With DFT-r2SCAN, we obtain for the V_O[0] defect in CeSc₂In₉(BO₃)₁₂ [No. 149] (O-rich) a defect formation energy of 5.86 eV. Calculations on the V_N[0] defect in Ba₂LaCeTi₂N₆ [No. 4] (N-rich) with DFT-r2SCAN yield a defect formation energy of 4.11 eV.